PBEsol ΔSCF on r2SCAN+rVV10 geometries gives a surface O atom (bonded to 3 Hf; 4.7 Å below the adsorbate-free surface's top heavy atom; one of 2 alike) beside intact adsorbed AlCl3 on monoclinic HfO2 (-111) surface after fluorination (18.3 × 10¹⁴ F atoms/cm²) (adsorption density 0.76 nm⁻²) (remark: its lab check passed, but had no case like this; the surface is metastable, as it has a lower form; a bond of the surface opens) a binding energy E_b of the oxygen 1s level with respect to the vacuum level of the surface without adsorbates (calibrated to one measured line) of 537.43 eV and an O 1s chemical shift referenced to the substrate's own O 1s line of -0.40 eV.